Computed values

Bi1 Ca2 In1 O6 (space group R3̄) by r2SCAN -> highest lattice vibrational frequency 668 cm⁻¹, highest zone-centre LO frequency 659 cm⁻¹, average phonon frequency 302 cm⁻¹, Debye temperature from the mean phonon frequency 579 K, largest phonon DOS gap 49 cm⁻¹, energy of zero-point lattice vibrations 56.1 meV per atom
PrAuGe (space group P63mc) by HSE06 -> undoped electrical conductivity over relaxation time along the a axis at 300 K 110 ×10¹⁸ per Ω m s, undoped electrical conductivity over relaxation time along the a axis at 600 K 120 ×10¹⁸ per Ω m s, undoped electrical conductivity over relaxation time along the a axis at 900 K 120 ×10¹⁸ per Ω m s, intrinsic σ/τ along c at 300 K 40 ×10¹⁸ per Ω m s, intrinsic σ/τ along c at 600 K 47 ×10¹⁸ per Ω m s, intrinsic σ/τ along c at 900 K 55 ×10¹⁸ per Ω m s
Ag1 As1 Na2 (space group Cmcm), at 300 K by r2SCAN -> a-axis κ_ph within one 100 nm crystallite 0.86 W/(m K), lattice thermal conductivity along the b axis within a single 100 nm grain 0.98 W/(m K), lattice thermal conductivity κ_L of an individual 100 nm crystallite along the c axis 1.6 W/(m K)
Ag1 B1 Hg2 S4 (space group Pmn2₁), CB electrons by HSE06 + spin-orbit coupling -> Seebeck coefficient S at T = 600 K and doping concentration 1e+18 cm⁻³ -359 uV/K, Seebeck coefficient S at T = 600 K and doping concentration 1e+19 cm⁻³ -175 uV/K, Seebeck coefficient S at T = 600 K and doping concentration 1e+20 cm⁻³ -56 uV/K
In1 Sb1 Se3 (space group Cmc2₁), hole carriers by HSE06 + spin-orbit coupling -> (PF/τ)_max (300 K, abs(S) ≥ 100 μV/K) 7.9 ×10¹⁰ W/(m K² s)
Mg2Al2Te2Se3 (space group P-3m1), at 300 K by r2SCAN+rVV10 -> a-axis κ_ph within one 100 nm crystallite 3.4 W/(m K), lattice thermal conductivity along the b axis within a single 100 nm grain 3.4 W/(m K), lattice thermal conductivity κ_L of an individual 100 nm crystallite along the c axis 0.43 W/(m K)
P1 S2 Sc1 Se2 (space group P1̄) by r2SCAN+rVV10 -> c_V(298 K) 0.443 kJ/(kg K)
O11 Tb2 Te4 (space group C2/c), at 300 K by r2SCAN -> a-axis κ_ph within one 100 nm crystallite 2.4 W/(m K), lattice thermal conductivity along the b axis within a single 100 nm grain 1.8 W/(m K), lattice thermal conductivity κ_L of an individual 100 nm crystallite along the c axis 1.6 W/(m K)
Ag3 Se2 Ta1 Te2 (space group Cmm2), at 300 K by r2SCAN+rVV10 -> median mean free path (MFP) of heat-conducting phonons 60 nm, median group velocity of heat-carrying phonons 1.1 km/s, median relaxation time of heat-carrying phonons 43 ps
Mn1 O3 Rb3 (space group P2₁/c), at 300 K by r2SCAN+U -> phonon frequency below which 50% of the heat is carried for a grain size of 100 nm 39 cm⁻¹, phonon frequency below which 90% of the heat is carried for a grain size of 100 nm 348 cm⁻¹
SbAsF8 (space group P21/m) by r2SCAN+rVV10 (remark: has imaginary modes; without LO-TO splitting) -> top zone-centre optical mode 715 cm⁻¹
Al1 In1 Sb2 (space group R3m) by HSE06 + spin-orbit coupling -> n_i(600 K) 1.4e+15 cm^-3, n_i(900 K) 7.6e+16 cm^-3